Computed values

HSE06 trap levels in a Markov noise model with charge-sheet steps run on threefold F beside Y in HfO2, 2 nm on 1.15 nm of SiO2 with a dipole of +0.2 V finished: random telegraph noise as log₁₀(RTN/µV) = 1.94